{"formula": "θ-Al2O3", "sg": "C2/m", "case": "vacancy of O next to interstitial H, charge 0, spin 1/2, on the O site with 3 Al at a mean 1.79 Å, about Cs symmetry, nucleus: O with 3 Al at 1.76 to 1.86 Å, 1.76 Å from the atom with the most spin, mean of 2 alike", "xc": "DD-PBE0 on HSE06 geometries", "remark": "this charge is never the stable one", "isotropic ¹⁷O hyperfine coupling a [MHz]": -47.9, "axial ¹⁷O hyperfine coupling b (A∥ = a + 2b) [MHz]": -5.37, "quadrupole coupling eQVzz/h of ¹⁷O [MHz]": 2.71, "net spin on the atom (in its Voronoi cell) [electrons]": 0.040}
{"formula": "monoanion [Zn(C10H13N2O8)]⁻ in water solution", "case": "distorted octahedral, singlet, ligand bound by 2 amine N and 4 carboxyl O, protonated at carboxyl O; ligand, in any protonation state: ethylenediaminetetraacetate", "xc": "ωB97M-V/SMD//B3LYP-D4 with no outer waters", "intrinsic atomic orbital charge on Zn [e]": 1.53, "intrinsic atomic orbital charge on the ethylenediaminetetraacetate ligand [e]": -2.53, "intrinsic atomic orbital charge on the most positive H [e]": 0.439}
{"formula": "amorphous SiO2 with 4.1 F per nm²", "case": "C atom (bonded to H and 2 N; C-N 1.31 to 1.36 Å) of intact adsorbed 1,2,4-triazole, coverage 0.69 per nm²", "xc": "PBEsol ΔSCF on r²SCAN+rVV10 geometries", "remark": "not checked against measurements; one small patch, and a learned potential made the glass; the surface is metastable, as it has a lower form", "core-level C 1s binding-energy shift (relative to C bonded to H and 2 N in gaseous triazole, 1.32 and 1.36 Å from its heavy neighbours) [eV]": 0.98}
{"formula": "wurtzite gallium mononitride", "case": "Sc_Ga–Mn_Ga complex, charge 0, spin 2, about Cs symmetry, nucleus: Ga with 4 N at 1.92 to 1.95 Å, 3.22 Å from the atom with the most spin, mean of 2 alike", "xc": "DFT-HSE06", "remark": "the isotropic part lacks core polarization", "isotropic ⁶⁹Ga hyperfine coupling a [MHz]": 15.2, "axial ⁶⁹Ga hyperfine coupling b (A∥ = a + 2b) [MHz]": 1.02}
{"formula": "Ta4N5", "sg": "I4/m, tetragonal", "case": "F diffusing interstitially, on the way F takes a site of N and pushes that atom out", "xc": "PBEsol on rescaled r²SCAN geometries", "remark": "not checked against measurements; one hop wasn't confirmed by a DFT saddle, so a barrier may be higher", "migration barrier for diffusion along [001] (without zero-point energy) [eV]": 3.14, "migration barrier for diffusion along [001] (with zero-point energy from r2SCAN) [eV]": 3.13}
{"formula": "amorphous mixed oxide of indium, gallium and zinc in the atomic proportions 3:2:1", "case": "O vacancy (charge +1; the missing O was bonded to 2 In and 2 Ga; nearest metals In at 2.1 Å, Ga at 2.3 Å, In at 2.3 Å, Ga at 2.4 Å and In at 3.0 Å)", "xc": "DFT-HSE06", "remark": "not checked against measurements; a learned potential made the glass; it may ionize in a larger cell", "energy relative to the mean of the two neighbouring charge states (positive if this form is never stable) [eV]": 0.33}
{"formula": "Cl loss from SiCl2F* to give SiClF* and Cl* on the Si-terminated (210) facet of HfSi (axis convention b < c < a)", "xc": "rev-vdW-DF2", "remark": "this method missed its lab check", "activation barrier from the adsorbed reactant [eV]": 0.10}
{"formula": "beta-trisilicon tetranitride", "case": "Ge_Si–C_Si complex, in its lowest form at each charge", "xc": "DFT-r2SCAN", "remark": "its two charges lie on unlike sites or axes; not checked against measurements", "transition level above valence band (0/-1) [eV]": 3.35, "pressure coefficient of the transition level's height above the valence band (0/-1) [meV/GPa]": 45, "pressure coefficient of the transition level's depth below the conduction band (0/-1) [meV/GPa]": -31}
{"formula": "wz-AlN:Be,Ti with 12.5% Be and 12.5% Ti as percentages of all cation sites", "case": "stress-free, one quasi-random Al36Be6Ti6N48 cell, uniform polarization reversal through the layered hexagonal structure", "xc": "DFT-r2SCAN", "remark": "not checked against measurements", "switching barrier [meV per formula unit]": 155.9, "energy of the reversed state relative to the start, with the dopants left in place [meV per formula unit]": -1.1, "spontaneous polarization (half the charge switched along c) [μC/cm²]": 129.9}
{"formula": "AlH(CH3)Cl adsorbed on Al/Cu-terminated η2-CuAl(001) (axes b < c < a)", "xc": "detailed balance with unit sticking on rev-vdW-DF2", "remark": "this method missed its lab check on binding energies", "log10 of the desorption rate constant in s⁻¹ (200 °C)": -3.4, "log10 of the desorption rate constant in s⁻¹ (300 °C)": 0.2, "log10 of the desorption rate constant in s⁻¹ (400 °C)": 2.7}
{"formula": "Cl-passivated Ge(110)", "case": "neutral Se atom on Ge's site, 1.36 nm² cell", "xc": "r²SCAN+rVV10", "remark": "this method missed its lab check; includes the strain of a crowded layer", "segregation energy from the sixth atomic layer to the top atomic layer (negative if favourable) [eV]": -0.90, "segregation energy from the sixth atomic layer to the fourth atomic layer (negative if favourable) [eV]": -0.09, "segregation energy from the sixth atomic layer to the top atomic layer, with that site's Cl gone to the gas as ½ Cl2 (negative if favourable) [eV]": -0.12}
{"formula": "CHCNH_ads on platinum (111)", "xc": "RPBE//rev-vdW-DF2", "remark": "the same calculation in rev-vdW-DF2 missed its lab check", "formation energy (against CH4(g), NH3(g) and H2(g)) [eV]": 3.72}
{"formula": "indium zinc oxide (amorphous, 1 In per 3 Zn)", "case": "O vacancy (charge +1; the missing O was bonded to 1 In and 3 Zn; nearest metals Zn at 2.0 Å, Zn at 2.2 Å, In at 2.4 Å, Zn at 2.8 Å and Zn at 3.4 Å)", "xc": "DFT-HSE06", "remark": "not checked against measurements; a learned potential made the glass; it may ionize in a larger cell", "energy relative to the mean of the two neighbouring charge states (positive if this form is never stable) [eV]": 1.29}
{"formula": "bare Ru(0001)", "case": "band of the bend of CH bonded to two C and Ru (mixed with the bend of CH bonded to two C; the 2nd highest in wavenumber of 6 such; one mode per cell) at the reacting site before the step C5H5* + H* → CpH (earlier: CpH dissociates at a bond to H), 1.0 nm² cell", "xc": "DFT-PBEsol", "remark": "such values missed their lab check in r2SCAN+rVV10", "harmonic wavenumber [cm-1]": 1181}
{"formula": "the reaction Co(Me-amd)2* → Co(CH3NC(CH2)NCH3)(Me-amd)* + H* on Si-terminated CoSi2(111) precovered with 8.1 H per nm²", "case": "1.49 nm² cell, Me-amd: N,N'-dimethylacetamidinate", "xc": "RPBE//rev-vdW-DF2", "remark": "it may split as it lands; the layer has a lower arrangement that the search missed", "activation barrier from the adsorbed reactant [eV]": 1.70}
{"formula": "anosovite-type tritantalum pentanitride", "case": "Co_Ta defect, on the 4c site with 6 N neighbours at a mean 2.08 Å", "xc": "DD-RSH-CAM", "remark": "less sure for a partly filled d or f shell; this method missed its lab check", "transition level above valence band (+4/+3) [eV]": 0.70, "transition level below conduction band (+4/+3) [eV]": 1.61, "transition level above valence band (+3/+2) [eV]": 0.95, "transition level below conduction band (+3/+2) [eV]": 1.36}
{"formula": "rhombohedral perovskite lanthanum aluminium oxide", "case": "H_i–Vac_Al complex, charge -2, C1 symmetry, local vibrational mode: the only one, mainly a stretch of O-H", "xc": "DFT-r2SCAN", "remark": "the structure changed as it relaxed", "isotope shift of the harmonic wavenumber (D in place of the defect's H) [cm-1]": -947.8, "harmonic H/D wavenumber ratio (D in place of the defect's H)": 1.373, "isotope shift of the harmonic wavenumber (¹⁸O in place of ¹⁶O at an O 0.98 Å from the defect's H) [cm-1]": -11.4}
{"formula": "S-doped AlP (F-43m, 3.8×10²⁰ cm⁻³, 1.56% of P sites substituted)", "case": "periodic array of neutral dopants, at the undoped r2SCAN lattice, site symmetry -43m", "xc": "DFT-r2SCAN", "remark": "not checked against measurements", "mean nearest-neighbor distance of S [Å]": 2.445, "displacement of S from the lattice site [Å]": 0.00, "mean nearest-neighbor distance of the replaced atom in the undoped host [Å]": 2.372}
{"formula": "indium gallium oxide (amorphous, 1 In per 2 Ga)", "case": "In atom (bonded to 6 O; 3.18 Å from the defect) at an O vacancy holding one H (charge -1; as H on metal; the missing O was bonded to 2 Ga; nearest metals Ga at 1.4 Å, Ga at 1.7 Å, Ga at 2.6 Å, In at 2.9 Å and In at 3.5 Å)", "xc": "DFT-r2SCAN", "remark": "such values missed their lab check, which had only other elements; a learned potential made the glass; metals trap two of the electrons, and in HSE06 such forms are almost never as stable as charge +1", "quadrupole coupling C_Q of ¹¹⁵In [MHz]": 115, "field-gradient asymmetry η": 0.68}
{"formula": "Hf0.75Zr0.25O2:Ba (Pca2₁, 6.25% cation-site substitution, 3.12% of O sites vacant for charge balance)", "case": "stress-free, one quasi-random Hf23Zr7Ba2O62 cell", "xc": "r²SCAN+rVV10", "effective coordination number of Ba": 6.7, "mean bond length of Ba [Å]": 2.603, "effective coordination number of Hf": 6.6, "mean bond length of Hf [Å]": 2.128, "effective coordination number of Zr": 6.3, "mean bond length of Zr [Å]": 2.131}
{"formula": "amorphous mixed oxide of indium, gallium and zinc in the atomic proportions 2:1:2", "case": "O atom (bonded to 3 In and 1 Ga; 3.10 Å from the defect) at an O vacancy holding one H (charge +1; as H on metal; the missing O was bonded to 2 In and 1 Ga; nearest metals In at 2.0 Å, Ga at 2.0 Å, In at 2.1 Å, Ga at 3.2 Å and Zn at 3.6 Å)", "xc": "HSE06 on r²SCAN geometries", "remark": "such values missed their lab check; a learned potential made the glass; includes a lasting rearrangement of the glass", "quadrupole coupling C_Q of ¹⁷O [MHz]": 2.95}
{"formula": "amorphous mixed oxide of indium, gallium and zinc in the atomic proportions 5:1:6", "case": "O atom (neighbours Zn at 1.93 Å (which has 4 O), Zn at 1.94 Å (4 O), Ga at 2.02 Å (5 O), In at 2.25 Å (6 O)), defect-free, quenched sample 6, 1 eV broadening, energy scale calibrated to ZnO's measured peak", "xc": "r²SCAN with half a core hole", "remark": "not checked against measurements; a learned potential made the glass", "peak cross-section of the O K-edge absorption (1st of 2 peaks) [Mb]": 1.03, "peak cross-section of the O K-edge absorption (2nd of 2 peaks) [Mb]": 1.08}
{"formula": "antipolar orthorhombic (Pbca) ZrO2", "case": "clamped to the polar phase's (101) plane at -3% biaxial strain, in its own lowest orientation", "xc": "DFT-PBEsol", "remark": "not checked against measurements", "shortest edge of the pseudocubic cell [Å]": 4.899, "middle edge of the pseudocubic cell [Å]": 5.054, "longest edge of the pseudocubic cell [Å]": 5.244}
{"formula": "amorphous Ga-Zn oxide (Ga:Zn = 1:1)", "case": "O atom (neighbours Ga at 1.88 Å (which has 4 O), Ga at 1.88 Å (4 O), Ga at 1.97 Å (5 O)), defect-free, quenched sample 5, 1 eV broadening, energy scale calibrated to ZnO's measured peak", "xc": "r²SCAN with a full core hole", "remark": "such values missed their lab check; a learned potential made the glass", "onset of the O K-edge absorption (where the cross-section reaches 0.25 Mb) [eV]": 532.97, "centroid of the O K-edge absorption (over 528 to 548 eV) [eV]": 538.55, "peak energy of the O K-edge absorption (1st of 2 peaks) [eV]": 535.3, "peak energy of the O K-edge absorption (2nd of 2 peaks) [eV]": 546.0}
{"formula": "gaseous GaMe(hfac)", "case": "name: (hexafluoroacetylacetonato)(methyl)gallium", "xc": "binary-encounter-Bethe (BEB) theory on G0W0 levels//ωB97X-D3(BJ)", "remark": "not checked against measurements", "total electron-impact ionization cross section at 50 eV [Å²]": 20.3, "total electron-impact ionization cross section at 70 eV [Å²]": 23.2, "total electron-impact ionization cross section at 100 eV [Å²]": 24.2, "total electron-impact ionization cross section at 200 eV [Å²]": 21.5, "total electron-impact ionization cross section at 500 eV [Å²]": 13.9, "total electron-impact ionization cross section at 1000 eV [Å²]": 8.84}
{"formula": "diamond cubic Si", "sg": "Fd-3m", "case": "S on Si's site next to Zn on Si's site, charge +1, spin 1/2, about Cs symmetry, nucleus: Zn with 3 Si at 2.34 to 2.41 Å and 1 S at 2.59 Å, part of the defect, 2.41 Å from the atom with the most spin", "xc": "DD-PBE0 on HSE06 geometries", "remark": "probably depends on the cell's size", "net spin on the atom (in its Voronoi cell) [electrons]": 0.095}
{"formula": "elemental tantalum", "sg": "P42/mnm, tetragonal", "case": "Mn_Ta defect, the lowest of the inequivalent sites", "xc": "PBEsol on r²SCAN geometries", "magnetic moment of Mn [μB]": 0.97}
{"formula": "clean anatase TiO2(101)", "case": "O atom (bonded to N) of intact adsorbed N2O, coverage 0.86 per nm²", "xc": "r²SCAN ΔSCF on r²SCAN+rVV10 geometries", "remark": "not checked against measurements", "initial-state part of the O 1s shift (relative to O bonded to N in gaseous N2O) [eV]": 0.80}
{"formula": "gallium zinc oxide (amorphous, 2 Ga per 1 Zn)", "case": "Zn atom (bonded to 4 O; 3.98 Å from the defect) at interstitial H (charge -1; as a hydroxyl; nearest metals Ga at 2.4 Å, Ga at 2.5 Å, Ga at 2.6 Å, Ga at 2.8 Å and Zn at 3.0 Å)", "xc": "DFT-r2SCAN", "remark": "such values missed their lab check; a learned potential made the glass; metals trap two of the electrons; includes a lasting rearrangement of the glass", "quadrupole coupling C_Q of ⁶⁷Zn [MHz]": -25.9, "field-gradient asymmetry η": 0.65}
{"formula": "gas-phase ligand-exchange reaction WH(O)Cl3 + AlH3 → WH2(O)Cl2 + AlH2Cl", "xc": "ωB97X-D3(BJ)", "reaction entropy at 298 K and 1 bar [J/(mol K)]": 17.7, "zero-point contribution to the reaction enthalpy [kJ/mol]": 6.5}
{"formula": "indium gallium oxide (amorphous, 1 In per 5 Ga)", "case": "Ga atom (neighbours O at 1.85, 1.87, 1.88 and 1.88 Å; nearest metal Ga at 2.98 Å; 5.17 Å from the defect) at an O vacancy with one H 2.8 Å away (charge 0; as H on metal; the missing O was bonded to 1 In and 2 Ga; the metals nearest to the vacant site are Ga at 2.1 Å, In at 2.2 Å, Ga at 2.6 Å, In at 2.8 Å and Ga at 3.2 Å)", "xc": "LAK on r²SCAN geometries", "remark": "a learned potential made the glass; this form is never the stable one in HSE06", "net s spin on the atom (in its PAW sphere) [electrons]": 0.003, "net p spin on the atom (in its PAW sphere) [electrons]": 0.002, "net d spin on the atom (in its PAW sphere) [electrons]": 0.001}
{"formula": "TaN(001)/amorphous Al2O3/TaN(001)", "case": "Al atom (bonded to 5 O at 1.82 to 2.05 Å; 3.1 Å into the amorphous Al2O3 from the electrode's outer plane) in a stack", "xc": "r²SCAN ΔSCF", "remark": "atoms' shifts narrowly missed their lab check; one small model of the interface; the stack has a lower, rebuilt form; the oxide's binding energies are probably too high", "core-level Al 2p binding energy (from the Fermi level, calibrated to one measured line) [eV]": 76.55}